First-principles data

Crystal, Case, Method, Remark, "O 1s binding energy shift without final-state effects, relative to the O average in the defect-free film [eV]", "O 1s binding energy shift without final-state effects, relative to the same atom in the absence of the defect [eV]"
amorphous InGaZnO4, "O atom (bonded to 1 In and 2 Ga; 3.44 Å from the defect) at an O vacancy holding one H (charge +1; as H on metal; the missing O was bonded to 2 In and 1 Ga; nearest metals Ga at 1.9 Å, In at 2.1 Å, In at 2.7 Å, In at 3.5 Å and In at 3.6 Å)", r2SCAN meta-GGA, "not checked against measurements; a learned potential made the glass; without the cell's charged background, about 0.2 eV higher per unit of positive charge; with the core hole its sign may differ", -0.12, 0.08